Computed values

| compound | system | functional | remark | standard Gibbs energy change (ΔG°, 25 °C) [kJ/mol] |
|---|---|---|---|---|
| the aqueous conversion of [Pb(HPO4)(H2O)4] (roughly square pyramidal, singlet, ligand bound by 1 phosphoryl O, protonated at phosphoryl O) to [Pb(HPO4)(H2O)3] (pyramidal, with the ion at the apex, singlet, ligand bound by 1 phosphoryl O, protonated at phosphoryl O) | balanced by liquid water; ligand, in any protonation state: phosphate | ωB97M-V/SMD//B3LYP-D4 with no outer waters | not checked against measurements | -11.7 |
| the aqueous conversion of [As(H2SiO4)(OH)2]⁻ (trigonal pyramidal, singlet, ligand bound by 1 O, protonated at O ×2) to [AsO(H3SiO4)(OH)]⁻ (trigonal pyramidal, singlet, ligand bound by 1 O, protonated at O ×3) | balanced by liquid water; ligand, in any protonation state: silicate | LC-ωPBE-D3(BJ)/SMD//B3LYP-D4 with no outer waters | not checked against measurements | -0.4 |
| the aqueous conversion of [RuO2(C3H3O4)(OH)(H2O)] (trigonal bipyramidal, triplet, ligand bound by 1 carboxyl O, protonated at carboxyl O) to [RuO2(C3H3O4)(OH)(H2O)] (trigonal bipyramidal, singlet, ligand bound by 1 carboxyl O, protonated at carboxyl O) | ligand, in any protonation state: malonate | ωB97M-V/SMD//B3LYP-D4 with no outer waters | not checked against measurements | 3.6 |
| aqueous conversion of [Ba(NO3)(H2O)8]⁺ (capped square antiprismatic, singlet, ligand bound by 1 O) to [Ba(NO3)(H2O)6]⁺ (dodecahedral, singlet, ligand bound by 2 O) | balanced by liquid water; ligand, in any protonation state: nitrate | LC-ωPBE-D3(BJ)/SMD//B3LYP-D4 with no outer waters | not checked against measurements | -17.5 |
| aqueous conversion of [Hg(C2H7NO)(OH)]⁺ (distorted T-shaped, singlet, ligand bound by 1 alcohol OH and 1 amine N, protonated at coordinated alcohol O) to [Hg(C2H7NO)(OH)(H2O)]⁺ (T-shaped, singlet, ligand bound by 1 amine N, protonated at alcohol O) | balanced by liquid water; ligand, in any protonation state: ethanolamine | LC-ωPBE-D3(BJ)/SMD//B3LYP-D4 with no outer waters | not checked against measurements | 15.2 |
| the aqueous conversion of [Mn(C2H3O2)(OH)(H2O)4] (distorted octahedral, sextet, ligand bound by 1 carboxyl O) to [Mn(C2H3O2)(OH)(H2O)3] (trigonal bipyramidal, sextet, ligand bound by 1 carboxyl O) | balanced by liquid water; ligand, in any protonation state: acetate | r²SCAN-D4/SMD//B3LYP-D4 with no outer waters | not checked against measurements | -7.7 |
| aqueous conversion of [WF(OH)4(H2O)]⁻ (octahedral, triplet) to [WF(OH)4]⁻ (trigonal bipyramidal, triplet) | balancing H2O in the liquid state | LC-ωPBE-D3(BJ)/SMD//B3LYP-D4 with no outer waters | not checked against measurements | -2.6 |
| aqueous conversion of [Y(C2H4NO2)(OH)(H2O)5]⁺ (dodecahedral, singlet, ligand bound by 1 amine N and 1 carboxyl O) to [Y(C2H4NO2)(OH)(H2O)4]⁺ (pentagonal bipyramidal, singlet, ligand bound by 1 amine N and 1 carboxyl O) | balanced by liquid water; ligand, in any protonation state: glycinate | ωB97M-V/SMD//B3LYP-D4 with no outer waters | not checked against measurements | -2.9 |
| aqueous conversion of [VO(C4H4O6)(OH)(H2O)2] (distorted octahedral, singlet, ligand bound by 1 alcohol O and 1 carboxyl O, protonated at alcohol O and carboxyl O) to [VO(C4H5O6)(OH)2] (tetrahedral, singlet, ligand bound by 1 alcohol O, protonated at alcohol O and carboxyl O ×2) | balanced by liquid water; ligand, in any protonation state: L-tartrate | LC-ωPBE-D3(BJ)/SMD//B3LYP-D4 with no outer waters | not checked against measurements | -10.6 |
| aqueous conversion of [Zr(C6H5O)(OH)(H2O)6]²⁺ (dodecahedral, singlet, ligand bound by 1 phenolic O) to [Zr(C6H5O)(OH)(H2O)5]²⁺ (pentagonal bipyramidal, singlet, ligand bound by 1 phenolic O) | balanced by liquid water; ligand, in any protonation state: phenolate | PBE0-D3(BJ)/SMD//B3LYP-D4 with no outer waters | not checked against measurements | 5.1 |
| the aqueous conversion of [TaO(C2H4NO2)(OH)4]²⁻ (distorted octahedral, singlet, ligand bound by 1 amine N) to [TaO(C2H4NO2)(OH)4]²⁻ (octahedral, singlet, ligand bound by 1 carboxyl O) | ligand, in any protonation state: glycinate | r²SCAN-D4/SMD//B3LYP-D4 with no outer waters | not checked against measurements | -6.9 |
| the aqueous conversion of [Sn(C2H6O7P2)(OH)(H2O)]⁻ (distorted seesaw, singlet, ligand bound by 2 phosphoryl O, protonated at alcohol O and phosphoryl O ×2) to [Sn(C2H5O7P2)(H2O)2]⁻ (seesaw, singlet, ligand bound by 2 phosphoryl O, protonated at alcohol O and phosphoryl O) | balanced by liquid water; ligand, in any protonation state: 1-hydroxyethane-1,1-diphosphonate | ωB97M-V/SMD//B3LYP-D4 with no outer waters | not checked against measurements | 4.6 |